Simulation summary

A Zr atom (bonded to 4 N, and to N of the surface) of intact adsorbed Zr(NMe2)4 on Si(100)-(2×1) with every dimer capped by one NH₂ and one H, the NH₂ groups aligned on one side of the row (adsorbed at an areal density of 0.85/nm²) was studied in PBEsol ΔSCF on r²SCAN+rVV10 geometries (remark: its lab check passed, but had no case like this; its calibration, in a metal, may not carry over; less sure for a transition metal in a compound), where its Zr 3d5/2 binding energy (referenced to the vacuum level of the adsorbate-free surface, calibrated to one measured line) equals 183.93 eV. A Zr atom (in C4H12N2Zr; bonded to 2 N, and to 3 O of the surface) of the adsorbed product of the step O-H* + O-Zr(NMe2)3* → (O)2Zr(NMe2)2* + HNMe2 (earlier: Zr(NMe2)4 binds at O-H and loses NMe2 as HNMe2) on amorphous InGaZnO₄ with 6.9 OH groups/nm² (adsorbed at an areal density of 0.86/nm²) was studied in HSE06 ΔSCF on r²SCAN+rVV10 geometries (remark: its lab check passed, but had no case like this; one small patch, and a learned potential made the glass; the surface is metastable, as it has a lower form; its calibration, in a metal, may not carry over; the product may have lower forms; less sure for a transition metal in a compound), where its Zr 3d5/2 binding energy (referenced to the vacuum level of the adsorbate-free surface, calibrated to one measured line) equals 185.38 eV.